Calculated properties

We ran r2SCAN ΔSCF on r2SCAN+rVV10 geometries on a surface Mo atom (bonded to 10 Mo, and to F of the adsorbate; level with the adsorbate-free surface's top heavy atom; one of 7 alike) beside reacted SF6 (split into S (on Mo) and 6 × F (on Mo)) on clean Mo(110) (θ = 0.89 nm⁻²) (remark: its lab check passed, but had no case like this; other products may be lower) and found that its Mo 3d5/2 binding energy (referenced to the Fermi level, calibrated to one measured line) is 227.86 eV, its XPS chemical shift of Mo 3d5/2 from the substrate component is -0.04 eV, its initial-state term of ΔE_B(Mo 3d5/2) relative to the substrate line is 0.00 eV and its final-state (screening) contribution to the Mo 3d5/2 binding energy shift from the substrate line is -0.04 eV.
We ran r2SCAN ΔSCF on r2SCAN+rVV10 geometries on a Mo atom (in Cl3MoO; bonded to O and 3 Cl, and to 2 O of the surface) of the adsorbed product of the step O-H* + MoOCl4 → O-MoOCl3* + HCl on monoclinic HfO2(-111) hydroxylated to 2.3 bridged and 2.3 terminal OH groups/nm² (θ = 0.76 nm⁻²) (remark: its lab check passed, but had no case like this; its calibration, in a metal, may not carry over; the product may have lower forms; less sure, as electrons probably drifted into a level that the hole pulls down; functionals disagree widely; less sure for a transition metal in a compound) and found that its Mo 3d5/2 XPS binding energy referred to the vacuum level of the surface before adsorption and calibrated to a single measured peak is 237.51 eV.
When a Mo atom (bonded to 1 O at 1.95 Å and 10 Mo at 2.62 to 3.25 Å; in the electrode's outer plane) in a stack of amorphous SiO2 between Mo(110) electrodes with 1.8 more O per nm² is calculated with PBEsol ΔSCF on r2SCAN geometries (remark: atoms' shifts narrowly missed their lab check; one small model of the interface; the stack has a lower, rebuilt form), the Mo 3d5/2 binding energy relative to the Fermi level, calibrated to one measured line is 228.32 eV, the shift in Mo 3d binding energy from its average over the electrode's interior molybdenum atoms is 0.19 eV, the Mo 3d XPS shift (initial-state part, referenced to the average peak position inside the electrode) is 0.30 eV and the core-hole screening contribution to the Mo 3d binding energy shift from the average line position inside the electrode is -0.11 eV.
We ran PBEsol ΔSCF on r2SCAN+rVV10 geometries on a Mo atom (in Cl2H2MoNO; bonded to O, N and 2 Cl, and to O of the surface) of the adsorbed product of the step O-MoOCl3* + NH3 → O-MoOCl2(NH2)* + HCl (earlier: MoOCl4 binds at O-H and loses Cl as HCl) on (101)-oriented α-cristobalite SiO2 with a single-silanol surface concentration of 4.9 × 10¹⁴ cm⁻² (θ = 0.61 nm⁻²) (remark: its lab check passed, but had no case like this; its calibration, in a metal, may not carry over; the product may have lower forms; less sure, as electrons probably drifted into a level that the hole pulls down; functionals disagree widely; less sure for a transition metal in a compound) and found that its Mo 3d5/2 XPS binding energy referred to the vacuum level of the surface before adsorption and calibrated to a single measured peak is 238.31 eV.